{"compound": "Ru35Ta65 in the amorphous state", "system": "melt-quench model", "method": "PBEsol", "remark": "a learned potential made the glass", "typical distance from Ru to the nearest Ru [Å]": 2.72, "typical distance from Ru to the nearest Ta [Å]": 2.53, "typical distance from Ta to the nearest Ta [Å]": 2.76}
{"compound": "amorphous Ru24W36N40", "system": "melt-quenched", "method": "PBEsol", "remark": "a learned potential made the glass", "typical distance from Ru to the nearest Ru [Å]": 2.66, "typical distance from Ru to the nearest W [Å]": 2.58, "typical distance from Ru to the nearest N [Å]": 2.02, "typical distance from W to the nearest W [Å]": 2.81, "typical distance from W to the nearest N [Å]": 1.99, "typical distance from N to the nearest N [Å]": 2.64}